Simulation summary

When a top Y atom (originally bonded to 5 O) carrying 2 SCH3 (the surface has 2 H on its O atoms) on Y2O3 (bixbyite), (111) surface, no adsorbates (lateral cell area of 1.94 nm²) is calculated with r²SCAN+rVV10 (remark: a state may be metastable), the atomic charge of Y from Bader analysis is 2.12 e, the total ligand charge by Bader partitioning is -1.46 e, the distance the Y atom is displaced outwards is 0.03 Å, the bond length from the Y atom to its nearest bonded surface atom is 2.13 Å and the number of surface atoms still bonded to the Y atom is 3.